Simulation summary

Task: estimate the r²SCAN result for Cs2NaInF6 in Fm-3m.
Answer: strongest IR peak position 182 cm^-1, IR intensity of the most intense mode 655 km/mol, IR intensity summed over all modes 1691 km/mol and maximum polar LO phonon wavenumber 465 cm^-1

Q: What does r²SCAN give for Ba<sub>4</sub>Ga<sub>6</sub>O<sub>12</sub>S in I-43m?
A: The strongest IR peak position is 718 cm^-1, the IR intensity of the most intense mode is 5586 km/mol, the IR intensity summed over all modes is 12291 km/mol and the maximum polar LO phonon wavenumber is 773 cm^-1.

Q: What does r2SCAN and HSE06 give for La5Ta2O12 in C2/m?
A: The strongest IR peak position is 272 cm^-1, the IR intensity of the most intense mode is 2527 km/mol, the IR intensity summed over all modes is 19060 km/mol and the maximum polar LO phonon wavenumber is 696 cm^-1.

Task: estimate the r²SCAN result for Ba<sub>3</sub>Sc(CO<sub>3</sub>)F<sub>7</sub> in Cmcm.
Answer: strongest IR peak position 1573 cm^-1, IR intensity of the most intense mode 1173 km/mol, IR intensity summed over all modes 5622 km/mol and maximum polar LO phonon wavenumber 1605 cm^-1

Q: What does r²SCAN give for Be<sub>2</sub>(BO<sub>3</sub>)F in R-3c?
A: The strongest IR peak position is 1312 cm^-1, the IR intensity of the most intense mode is 2027 km/mol, the IR intensity summed over all modes is 5457 km/mol and the maximum polar LO phonon wavenumber is 1460 cm^-1.

Q: What does r²SCAN give for glaserite-type K<sub>3</sub>YV<sub>2</sub>O<sub>8</sub>?
A: The strongest IR peak position is 760 cm^-1, the IR intensity of the most intense mode is 6150 km/mol, the IR intensity summed over all modes is 11215 km/mol and the maximum polar LO phonon wavenumber is 1011 cm^-1.

Q: What does r²SCAN give for Rb2Sn2O3 in R-3m?
A: The strongest IR peak position is 541 cm^-1, the IR intensity of the most intense mode is 4006 km/mol, the IR intensity summed over all modes is 5229 km/mol and the maximum polar LO phonon wavenumber is 730 cm^-1.

Q: What does r²SCAN give for hexagonal zinc metatitanate?
A: The strongest IR peak position is 285 cm^-1, the IR intensity of the most intense mode is 1760 km/mol, the IR intensity summed over all modes is 6013 km/mol and the maximum polar LO phonon wavenumber is 765 cm^-1.

Task: estimate the r²SCAN result for Sr3MoO6 in R-3.
Answer: strongest IR peak position 360 cm^-1, IR intensity of the most intense mode 3423 km/mol, IR intensity summed over all modes 10360 km/mol and maximum polar LO phonon wavenumber 683 cm^-1

Q: What does r2SCAN+U+rVV10 and HSE06 give for the cesium nickel iodide CsNiI<sub>3</sub> in P6<sub>3</sub>/mmc?
A: The strongest IR peak position is 126 cm^-1, the IR intensity of the most intense mode is 141 km/mol, the IR intensity summed over all modes is 306 km/mol and the maximum polar LO phonon wavenumber is 169 cm^-1.

Task: estimate the r2SCAN+U and HSE06 result for the manganese indium fluoride MnIn<sub>2</sub>F<sub>6</sub> in P-1.
Answer: strongest IR peak position 450 cm^-1, IR intensity of the most intense mode 494 km/mol, IR intensity summed over all modes 2748 km/mol and maximum polar LO phonon wavenumber 547 cm^-1

Q: What does r²SCAN give for BiIn<sub>2</sub>SbO<sub>8</sub> in Cmmm?
A: The strongest IR peak position is 411 cm^-1, the IR intensity of the most intense mode is 3273 km/mol, the IR intensity summed over all modes is 8729 km/mol and the maximum polar LO phonon wavenumber is 738 cm^-1.

Task: estimate the r2SCAN+rVV10 and r2SCAN result for C<sub>3</sub>H<sub>5</sub>NO<sub>2</sub>SZn in P2<sub>1</sub>2<sub>1</sub>2<sub>1</sub>.
Answer: strongest IR peak position 1555 cm^-1, IR intensity of the most intense mode 440 km/mol, IR intensity summed over all modes 2864 km/mol and maximum polar LO phonon wavenumber 3539 cm^-1

Q: What does r2SCAN+rVV10 and r2SCAN give for Hg3ZnS4 in P-43m?
A: The strongest IR peak position is 200 cm^-1, the IR intensity of the most intense mode is 2478 km/mol, the IR intensity summed over all modes is 3016 km/mol and the maximum polar LO phonon wavenumber is 294 cm^-1.

Task: estimate the r2SCAN+U and PBEsol+U result for PdCrSbO<sub>6</sub> in P4<sub>2</sub>nm.
Answer: strongest IR peak position 571 cm^-1, IR intensity of the most intense mode 1896 km/mol, IR intensity summed over all modes 7052 km/mol and maximum polar LO phonon wavenumber 756 cm^-1

Task: estimate the r²SCAN result for Ag<sub>8</sub>SF<sub>6</sub> in R-3.
Answer: strongest IR peak position 344 cm^-1, IR intensity of the most intense mode 496 km/mol, IR intensity summed over all modes 2351 km/mol and maximum polar LO phonon wavenumber 375 cm^-1